amorphous In-Ga-Zn oxide (In:Ga:Zn = 1:3:6), In atom (bonded to 5 O; 3.50 Å from the defect) at an O vacancy (charge +2; the missing O was bonded to 1 Ga and 3 Zn; nearest metals Zn at 2.0 Å, Zn at 2.5 Å, Zn at 2.8 Å, Zn at 2.8 Å and Ga at 3.0 Å); r²SCAN (remark: not checked against measurements; a learned potential made the glass; includes a lasting rearrangement of the glass; without the cell's charged background, about 0.2 eV higher per unit of positive charge; with the core hole its sign may differ); initial-state ΔBE(In 1s) vs. the In mean in the defect-free film: 0.21 eV; initial-state In 1s core-level shift (CLS) from the same atom's binding energy in the pristine structure: -0.17 eV
amorphous In-Zn oxide (In:Zn = 5:1), In atom (bonded to 5 O; to 6 O without the defect; 2.34 Å from the defect) at an O vacancy holding two H (charge 0; as two H on metals; the missing O was bonded to 3 In; nearest metals In at 1.8 Å, In at 2.2 Å, In at 2.3 Å, In at 3.1 Å and In at 3.3 Å); r²SCAN (remark: not checked against measurements; a learned potential made the glass; includes a lasting rearrangement of the glass; with the core hole its sign may differ); initial-state ΔBE(In 1s) vs. the In mean in the defect-free film: 0.48 eV; initial-state In 1s core-level shift (CLS) from the same atom's binding energy in the pristine structure: 0.04 eV
a-InZnO (In:Zn = 1:1), In atom (with a share of the trapped electrons; neighbours O at 2.13, 2.18, 2.18 and 2.31 Å; nearest metal In at 2.78 Å; 2.52 Å from the defect) at interstitial H (charge -1; as a hydroxyl; nearest metals In at 2.5 Å, In at 2.5 Å, In at 2.7 Å, Zn at 2.8 Å and In at 2.9 Å); r²SCAN (remark: not checked against measurements; a learned potential made the glass; it may ionize in a larger cell; metals trap two of the electrons, and in HSE06 such forms are almost never as stable as charge +1; without the cell's charged background, about 0.2 eV higher per unit of positive charge; with the core hole its sign may differ); initial-state ΔBE(In 1s) vs. the In mean in the defect-free film: 0.29 eV; initial-state In 1s core-level shift (CLS) from the same atom's binding energy in the pristine structure: 0.39 eV
amorphous InGaZnO₄ quenched at 270 K/ps, In atom (bonded to 6 O; 3.64 Å from the defect) at an O vacancy with one H 4.0 Å away (charge +1; as H on metal; the missing O was bonded to 1 In and 2 Zn; the metals nearest to the vacant site are Zn at 1.8 Å, In at 2.2 Å, Zn at 2.3 Å, In at 2.8 Å and Ga at 3.1 Å); r²SCAN (remark: not checked against measurements; a learned potential made the glass; includes a lasting rearrangement of the glass; without the cell's charged background, about 0.2 eV higher per unit of positive charge; with the core hole its sign may differ); initial-state ΔBE(In 1s) vs. the In mean in the defect-free film: 0.47 eV; initial-state In 1s core-level shift (CLS) from the same atom's binding energy in the pristine structure: 0.26 eV
amorphous In-Ga-Zn oxide (In:Ga:Zn = 2:3:1), In atom (bonded to 6 O; 3.90 Å from the defect) at an O vacancy holding one H (charge +1; as H on metal; the missing O was bonded to 2 In and 2 Ga; nearest metals In at 2.1 Å, Ga at 2.2 Å, Ga at 2.4 Å, In at 2.5 Å and Zn at 2.9 Å); r²SCAN (remark: not checked against measurements; a learned potential made the glass; without the cell's charged background, about 0.2 eV higher per unit of positive charge; with the core hole its sign may differ); initial-state ΔBE(In 1s) vs. the In mean in the defect-free film: -0.37 eV; initial-state In 1s core-level shift (CLS) from the same atom's binding energy in the pristine structure: -0.20 eV
a-InGaZnO (In:Ga:Zn = 5:1:3), In atom (bonded to 5 O; 3.99 Å from the defect) (the higher in shift of 2 such) at an O vacancy holding two H (charge 0; as two H on metals; the missing O was bonded to 2 In and 2 Zn; nearest metals In at 2.1 Å, Zn at 2.3 Å, In at 2.4 Å, Zn at 2.6 Å and Zn at 3.7 Å); r²SCAN (remark: not checked against measurements; a learned potential made the glass; with the core hole its sign may differ); initial-state ΔBE(In 1s) vs. the In mean in the defect-free film: 0.06 eV; initial-state In 1s core-level shift (CLS) from the same atom's binding energy in the pristine structure: -0.02 eV
a-InGaZnO (In:Ga:Zn = 2:1:3), In atom (with a share of the trapped electrons; neighbours O at 2.05, 2.20, 2.39 and 2.41 Å; nearest metal In at 2.88 Å; 1.31 Å from the defect) at an O vacancy (charge 0; the missing O was bonded to 2 In and 2 Zn; nearest metals In at 1.3 Å, Zn at 2.1 Å, In at 2.4 Å, Zn at 3.1 Å and Zn at 3.1 Å); r²SCAN (remark: not checked against measurements; a learned potential made the glass; with the core hole its sign may differ); initial-state ΔBE(In 1s) vs. the In mean in the defect-free film: 0.37 eV; initial-state In 1s core-level shift (CLS) from the same atom's binding energy in the pristine structure: 0.74 eV
a-InGaZnO (In:Ga:Zn = 4:1:1), In atom (bonded to 6 O; to 7 O without the defect; 2.61 Å from the defect) at an O vacancy (charge 0; the missing O was bonded to 3 In and 1 Zn; nearest metals In at 1.9 Å, In at 2.2 Å, Zn at 2.5 Å, In at 2.6 Å and Ga at 3.2 Å); r²SCAN (remark: not checked against measurements; a learned potential made the glass; with the core hole its sign may differ); initial-state ΔBE(In 1s) vs. the In mean in the defect-free film: 0.25 eV; initial-state In 1s core-level shift (CLS) from the same atom's binding energy in the pristine structure: 0.21 eV
a-InZnO (In:Zn = 2:1), In atom (bonded to 5 O; 3.95 Å from the defect) at interstitial H (charge +1; as a hydroxyl; nearest metals Zn at 2.5 Å, In at 2.6 Å, In at 2.7 Å, In at 3.1 Å and Zn at 3.1 Å); r²SCAN (remark: not checked against measurements; a learned potential made the glass; includes a lasting rearrangement of the glass; without the cell's charged background, about 0.2 eV higher per unit of positive charge; with the core hole its sign may differ); initial-state ΔBE(In 1s) vs. the In mean in the defect-free film: 0.23 eV; initial-state In 1s core-level shift (CLS) from the same atom's binding energy in the pristine structure: 0.33 eV
amorphous In-Ga oxide (In:Ga = 1:5), In atom (bonded to 6 O; 2.56 Å from the defect) at interstitial H (charge -1; as a hydroxyl; nearest metals Ga at 2.2 Å, In at 2.6 Å, Ga at 2.8 Å, Ga at 2.8 Å and Ga at 3.1 Å); r²SCAN (remark: not checked against measurements; a learned potential made the glass; metals trap two of the electrons, and in HSE06 such forms are almost never as stable as charge +1; includes a lasting rearrangement of the glass; without the cell's charged background, about 0.2 eV higher per unit of positive charge; with the core hole its sign may differ); initial-state ΔBE(In 1s) vs. the In mean in the defect-free film: -0.81 eV; initial-state In 1s core-level shift (CLS) from the same atom's binding energy in the pristine structure: -0.24 eV
a-InGaO (In:Ga = 1:1), In atom (bonded to 5 O; to 6 O without the defect; 1.93 Å from the defect) at an O vacancy with one H 2.6 Å away (charge -1; as H on metal; the missing O was bonded to 2 In and 1 Ga; the metals nearest to the vacant site are Ga at 1.6 Å, In at 1.9 Å, In at 2.0 Å, Ga at 3.6 Å and In at 3.7 Å); r²SCAN (remark: not checked against measurements; a learned potential made the glass; metals trap two of the electrons, and in HSE06 such forms are almost never as stable as charge +1; without the cell's charged background, about 0.2 eV higher per unit of positive charge; with the core hole its sign may differ); initial-state ΔBE(In 1s) vs. the In mean in the defect-free film: 0.01 eV; initial-state In 1s core-level shift (CLS) from the same atom's binding energy in the pristine structure: 0.52 eV
a-InGaO (In:Ga = 2:1), In atom (bonded to 6 O; 3.99 Å from the defect) at interstitial H (charge +1; as a hydroxyl; nearest metals In at 2.3 Å, In at 2.5 Å, In at 2.8 Å, In at 2.8 Å and In at 2.8 Å); r²SCAN (remark: not checked against measurements; a learned potential made the glass; without the cell's charged background, about 0.2 eV higher per unit of positive charge; with the core hole its sign may differ); initial-state ΔBE(In 1s) vs. the In mean in the defect-free film: -0.08 eV; initial-state In 1s core-level shift (CLS) from the same atom's binding energy in the pristine structure: 0.01 eV
a-InGaZnO (In:Ga:Zn = 5:1:6), In atom (bonded to 4 O and 1 H; to 5 O without the defect; 2.17 Å from the defect) at an O vacancy holding two H (charge +2; as one H on metal and a hydroxyl; the missing O was bonded to 2 In and 1 Ga; nearest metals Ga at 1.8 Å, In at 2.3 Å, In at 2.4 Å, Zn at 3.4 Å and Zn at 3.7 Å); r²SCAN (remark: not checked against measurements; a learned potential made the glass; without the cell's charged background, about 0.2 eV higher per unit of positive charge; with the core hole its sign may differ); initial-state ΔBE(In 1s) vs. the In mean in the defect-free film: 0.70 eV; initial-state In 1s core-level shift (CLS) from the same atom's binding energy in the pristine structure: 0.36 eV
amorphous In-Zn oxide (In:Zn = 1:2), In atom (bonded to 4 O and 1 H; to 5 O without the defect; 2.11 Å from the defect) at interstitial H (charge -1; as H on metal; nearest metals Zn at 1.8 Å, In at 2.0 Å, In at 2.1 Å, Zn at 2.9 Å and Zn at 2.9 Å); r²SCAN (remark: not checked against measurements; a learned potential made the glass; usually not the lowest form at this charge; includes a lasting rearrangement of the glass; without the cell's charged background, about 0.2 eV higher per unit of positive charge; with the core hole its sign may differ); initial-state ΔBE(In 1s) vs. the In mean in the defect-free film: 0.23 eV; initial-state In 1s core-level shift (CLS) from the same atom's binding energy in the pristine structure: 0.06 eV
a-InGaZnO (In:Ga:Zn = 1:2:1), In atom (bonded to 6 O; 3.96 Å from the defect) at an O vacancy with one H 3.9 Å away (charge -1; as H on metal; the missing O was bonded to 1 In and 2 Ga; the metals nearest to the vacant site are In at 1.4 Å, Ga at 1.7 Å, Zn at 2.2 Å, Ga at 2.8 Å and Zn at 3.6 Å); r²SCAN (remark: not checked against measurements; a learned potential made the glass; metals trap two of the electrons, and in HSE06 such forms are almost never as stable as charge +1; without the cell's charged background, about 0.2 eV higher per unit of positive charge; with the core hole its sign may differ); initial-state ΔBE(In 1s) vs. the In mean in the defect-free film: 0.38 eV; initial-state In 1s core-level shift (CLS) from the same atom's binding energy in the pristine structure: 0.11 eV
a-InZnO (In:Zn = 1:3), In atom (neighbours O at 2.09, 2.12, 2.22 and 2.31 Å; H at 1.75 Å; nearest metal In at 3.13 Å; 1.75 Å from the defect) at an O vacancy holding two H (charge +2; as one H on metal and a hydroxyl; the missing O was bonded to 3 In and 1 Zn; nearest metals Zn at 1.7 Å, In at 2.0 Å, In at 2.6 Å, In at 3.0 Å and In at 3.6 Å); r²SCAN (remark: not checked against measurements; a learned potential made the glass; without the cell's charged background, about 0.2 eV higher per unit of positive charge; with the core hole its sign may differ); initial-state ΔBE(In 1s) vs. the In mean in the defect-free film: 0.19 eV; initial-state In 1s core-level shift (CLS) from the same atom's binding energy in the pristine structure: 0.21 eV